Crystal & Space group & System & Method & Remark & Result \\
\hline
MgTiIrPt & I$\bar{4}$m2 & (100) slab, 4.1 Å film & PBEsol+DMFT & - & largest local d moment surviving at long times in the paramagnet 0.103 Bohr magnetons; largest instantaneous d-shell magnetic moment 1.558 Bohr magnetons; QP mass enhancement 1.070 \\
Fe$_3$Al$_2$Ge & P6$_3$/mmc & (10$\bar{1}$0) slab, 8.4 Å film & PBEsol+DMFT & - & largest local d moment surviving at long times in the paramagnet 2.038 Bohr magnetons; largest instantaneous d-shell magnetic moment 2.395 Bohr magnetons; QP mass enhancement 3.821 \\
TaRu$_3$Al$_2$ & P4/mmm & (110) slab, 6.5 Å film & PBEsol+DMFT & - & largest local d moment surviving at long times in the paramagnet 0.162 Bohr magnetons; largest instantaneous d-shell magnetic moment 1.479 Bohr magnetons; QP mass enhancement 1.147 \\
Y$_2$MnNi$_3$Ga$_4$ & P$\bar{4}$m2 & neutral Vac$_{\mathrm{Ga}}$ center (site 2 of 3), 30-atom cell & PBEsol+DMFT & - & largest local d moment surviving at long times in the paramagnet 3.410 Bohr magnetons; largest instantaneous d-shell magnetic moment 3.595 Bohr magnetons \\
double perovskite NaLa$_2$RuO$_6$ & - & Ba$_{\mathrm{La}}$ center, 1 in 8 & PBEsol+DMFT & not the ground state & largest local d moment surviving at long times in the paramagnet 2.223 Bohr magnetons; largest instantaneous d-shell magnetic moment 2.581 Bohr magnetons \\
MoAs & P-6m2 & - & PBEsol+DMFT & - & largest local d moment surviving at long times in the paramagnet 0.064 Bohr magnetons; largest instantaneous d-shell magnetic moment 1.747 Bohr magnetons; QP mass enhancement 1.116 \\
VFe$_2$Pt$_2$ & C2/m & (110) slab, 9.5 Å film & PBEsol+DMFT & - & largest local d moment surviving at long times in the paramagnet 2.554 Bohr magnetons; largest instantaneous d-shell magnetic moment 2.780 Bohr magnetons \\
Fe6Co & I4/mmm & - & PBEsol+DMFT & - & largest local d moment surviving at long times in the paramagnet 2.174 Bohr magnetons; largest instantaneous d-shell magnetic moment 2.546 Bohr magnetons \\
Fe$_2$Ni$_7$ & P$\bar{3}$1m & (0001) slab, 6.0 Å film & PBEsol+DMFT & - & largest local d moment surviving at long times in the paramagnet 2.358 Bohr magnetons; largest instantaneous d-shell magnetic moment 2.644 Bohr magnetons \\
inverse spinel nickel aluminate & Imma & - & PBEsol+DMFT & - & largest local d moment surviving at long times in the paramagnet 1.861 Bohr magnetons; largest instantaneous d-shell magnetic moment 1.897 Bohr magnetons \\
VZn7 & Fm-3m & Hg substituting for Zn (next to 12 Zn), 1 in 28 & PBEsol+DMFT & - & largest local d moment surviving at long times in the paramagnet 2.019 Bohr magnetons; largest instantaneous d-shell magnetic moment 2.761 Bohr magnetons \\
Co$_3$Ni & P6$_3$/mmc & - & PBEsol+DMFT & - & largest local d moment surviving at long times in the paramagnet 0.856 Bohr magnetons; largest instantaneous d-shell magnetic moment 1.628 Bohr magnetons \\